First-principles data

| Formula | Symmetry | Method | Electronic dielectric constant | Frequency of the softest optical mode at the Brillouin-zone center [cm-1] | Highest optical phonon frequency for q → 0 including the nonanalytic term [cm-1] | Average frequency ω_avg of the polar lattice vibrations [cm-1] |
|---|---|---|---|---|---|---|
| Sc3ErO6 | Cc, #9 | PBEsol | 4.50 | 107 | 685 | 325 |